With LDA on r²SCAN+rVV10 geometries, we obtain for a Pca2_1 Hf0.5Zr0.5O2 (111) slab in vacuum (6 cation layers) (polar axis c, Hf and Zr in alternate planes, with 1 × (OH⁻ added on the positive face and H⁺ added on the negative face), doped with 1 Ge for Hf per 45 Å² cell, dopants in the outermost cation layer at the polarization's negative face) (remark: the same calculation in r2SCAN+rVV10 missed its lab check; includes a lasting rearrangement of the host) a segregation energy from the film's middle (negative if favorable) of -0.586 eV per Ge.